Computed values

crystal & symmetry & theory & remark & result & experiment \\
\hline
LiLuZnN$_2$ & P3m1 & G0W0 with the Wannier-Mott model (from r2SCAN) & with the binding by the Wannier-Mott model & calculated optical energy gap from BSE on top of G0W0 2.84 eV & - \\
LiCa$_2$IO$_6$ & R$\bar{3}$ & G0W0 with the Bethe-Salpeter equation (from r2SCAN) & estimated for the indirect exciton, with the direct one at 4.74 eV & calculated optical energy gap from BSE on top of G0W0 4.58 eV & - \\
As8O11 & P1 & G0W0 with the Bethe-Salpeter equation (from r2SCAN) & estimated for the indirect exciton, with the direct one at 3.49 eV & calculated optical energy gap from BSE on top of G0W0 3.29 eV & - \\
K$_2$HgF$_2$ & I4/mmm & G0W0 with the Bethe-Salpeter equation (from r2SCAN) & estimated for the indirect exciton, with the direct one at 3.78 eV & calculated optical energy gap from BSE on top of G0W0 1.94 eV & - \\
beta-LiGaO$_2$ & - & G0W0 with the Bethe-Salpeter equation (from r2SCAN) & - & calculated optical energy gap from BSE on top of G0W0 5.70 eV; lowest G₀W₀-BSE excitation energy at Q = 0 5.70 eV; calculated excitonic binding energy entering the optical bandgap 0.50 eV & band gap = 5.6 eV (orthorhombic) \\